an O vacancy near the interface of amorphous HfO2 on amorphous InGa3Zn2O8, 1.4 Å into the amorphous InGa3Zn2O8 from interface 1, at a site bonded to 2 Ga + 1 Hf by HSE06 (remark: one site in one model; one charge is only metastable; includes a wider rearrangement of the stack; not converged with the cell's size; a lower structure may be missing; this method missed its lab check) → transition level above valence band of amorphous InGa3Zn2O8 (+2/+1) 4.22 eV, transition level below conduction band of amorphous InGa3Zn2O8 (+2/+1) -1.36 eV, transition level above valence band of amorphous HfO2 (+2/+1) 3.70 eV, transition level below conduction band of amorphous HfO2 (+2/+1) 1.85 eV
reaction AlF₃(g) + SiHCl₃(g) → Al(SiCl₃)F₂(g) + HF(g) by CCSD(T)//ωB97X-D3(BJ) (remark: not checked against measurements) → activation enthalpy at 298 K (from separated reactants, singlet path) 180.8 kJ/mol
the reaction CCHCHCHC* → CHCHCHC* + C* on Rh(111) by harmonic transition-state theory on optB88-vdW//rev-vdW-DF2 (remark: the same calculation in rev-vdW-DF2 missed its lab check on barriers) → log10 of the forward rate constant in s⁻¹ (200 °C) -4.8, log10 of the forward rate constant in s⁻¹ (300 °C) -1.8, log10 of the forward rate constant in s⁻¹ (400 °C) 0.4, log10 of the backward rate constant in s⁻¹ (300 °C, per site at unit coverages) 4.1
monoclinic HfO2 [P21/c], interstitial H next to interstitial O, charge 0, spin 1/2, about C1 symmetry, nucleus: Hf with 8 O at 2.09 to 2.38 Å, 2.19 Å from the atom with the most spin by DD-PBE0 on HSE06 geometries (remark: this charge is never the stable one) → net spin on the atom (in its Voronoi cell) -0.008 electrons
an extra Ta atom in amorphous TaC, relaxed from the largest voids, mean over sites by RPBE on r²SCAN geometries (remark: the same calculation in r2SCAN missed its lab check; a learned potential made the glass; the glass settled further at some sites; some hops don't start from their lowest state; single hops understate the barrier to diffusion) → barrier of the easiest single hop 1.62 eV, solution energy at the easiest hop's saddle (against bulk Ta) 0.81 eV
gas-phase F-loss channel [TaF(NH₂)]⁺ → [Ta(NH₂)]⁺ + F by ωB97M-V//ωB97X-D3(BJ) (remark: not checked against measurements; a ground state's spin is unsure) → dissociation energy at 0 K 6.23 eV
Si(100)-(2×1), with one OH and one H on each dimer, and every OH on the same side of the row, B atom (bonded to 3 F, and to O of the surface) of intact adsorbed BF3, coverage 0.85 per nm² by HSE06 ΔSCF on r²SCAN+rVV10 geometries (remark: not checked against measurements) → core-level B 1s binding-energy shift (relative to B bonded to 3 F in gaseous BF3) -3.88 eV
methylated amorphous SiO2 (a model of SiOCH), with 2.8 Si-CH3 and 1.4 OH per nm², reaction O-H* + RuCpEt(CO)2 → O-RuEt(CO)2* + CpH (RuCpEt(CO)2 = dicarbonyl(cyclopentadienyl)(ethyl)ruthenium) at a full inhibitor layer of acetic acid (bound by AcOH + OH* → C2H3O2* + H2O; 0.7 per nm²), 1.45 nm² cell, gas at 10 Pa by transition-state theory on r²SCAN+rVV10 (remark: not checked against measurements; one patch of a glass that a learned potential made; the slab may have a lower form; with estimated vibrations) → log10 of the net rate per site in s⁻¹, ignoring competing reactions (150 °C) -19.4, log10 of the net rate per site in s⁻¹, ignoring competing reactions (250 °C) -15.0, log10 of the net rate per site in s⁻¹, ignoring competing reactions (350 °C) -12.1
adatom of nickel on the (210)-oriented surface of CsCl-type NiAl terminated by aluminum atoms, unreconstructed surface, lowest-energy termination by RPBE (remark: the same calculation in r2SCAN missed its lab check on pure metals' adatoms) → migration barrier (along [001]) 1.01 eV, activation energy of diffusion, formation plus migration (along [001], stoichiometric crystal at 300 °C) 1.30 eV, migration barrier (across [001]) 1.26 eV, activation energy of diffusion, formation plus migration (across [001], stoichiometric crystal at 300 °C) 1.55 eV
fragmentation of surface-bound SiClCH₃ into surface-bound CH₃ and SiCl on the Si-terminated (021) plane of C49-type TiSi₂ (a shortest, b longest) by harmonic transition-state theory on r²SCAN+rVV10//rev-vdW-DF2 (remark: the same calculation in rev-vdW-DF2 missed its lab check on barriers) → log10 of the forward rate constant in s⁻¹ (200 °C) -0.4, log10 of the forward rate constant in s⁻¹ (300 °C) 1.8, log10 of the forward rate constant in s⁻¹ (400 °C) 3.4, log10 of the backward rate constant in s⁻¹ (300 °C, per site at unit coverages) -2.4
Ca-doped polar orthorhombic ZrO₂ (Pca2₁) with Ca on 3.12% of cation sites and charge-compensating vacancies on 1.56% of O sites, (001) epitaxial film, -3% biaxial strain, alloy modeled by one Zr₃₁CaO₆₃ SQS by r2SCAN (remark: not checked against measurements) → mean static permittivity (at fixed strain) 23.6, static permittivity normal to the film (at fixed strain) 27.6, mean optical permittivity 4.98, static permittivity along the long axis a (at fixed strain) 19.9, static permittivity along b (at fixed strain) 23.4, static permittivity along the polar axis c (at fixed strain) 27.6
low-density a-InGaZnO₄ (ρ = 5.53 g/cm³), In atom (bonded to 6 O; 3.89 Å from the defect) at an O vacancy (charge +2; the missing O was bonded to 2 In and 1 Zn; nearest metals In at 2.2 Å, In at 2.4 Å, Zn at 2.6 Å, Zn at 3.7 Å and Zn at 3.7 Å) by r2SCAN (remark: not checked against measurements; a learned potential made the glass; without the cell's charged background, about 0.2 eV higher per unit of positive charge; with the core hole its sign may differ) → initial-state In 1s binding-energy shift (relative to its element's mean in the defect-free film) 0.34 eV, initial-state In 1s binding-energy shift (relative to the same atom without the defect) -0.01 eV
the gas-phase reaction ZrCp(NMe2)3 + HF → ZrCpF(NMe2)2 + HNMe2 by PBE0-D3(BJ) (remark: not checked against measurements) → reaction enthalpy at 298 K -116.0 kJ/mol, reaction entropy at 298 K and 1 bar 30 J/(mol K)
CH₂CH(CH₂)O(a) → CH₂CH(CH)O(a) + H(a) on the Mo(111) facet by harmonic transition-state theory on optB88-vdW//rev-vdW-DF2 (remark: the same calculation in rev-vdW-DF2 missed its lab check on barriers) → log10 of the forward rate constant in s⁻¹ (200 °C) 5.0, log10 of the forward rate constant in s⁻¹ (300 °C) 6.3, log10 of the forward rate constant in s⁻¹ (400 °C) 7.3, log10 of the backward rate constant in s⁻¹ (300 °C, per site at unit coverages) 4.0
antipolar Pbca polymorph of ZrO₂ co-substituted with lanthanum (3.12% of metal sites) and gadolinium (3.12% of metal sites) and compensated by oxygen vacancies (1.56% of oxygen sites), no applied stress, one SQS realization with cell contents Zr₃₀LaGdO₆₃ by LDA (remark: not checked against measurements) → energy relative to the polar Pca21 phase -11.1 meV per formula unit
reaction (Cp)* → cyclo[CCHCHCHCH]* + H* on Si-terminated tetragonal MoSi2(112) by rev-vdW-DF2 (remark: this method missed its lab check; the surface itself rearranges) → activation barrier from the adsorbed reactant 1.48 eV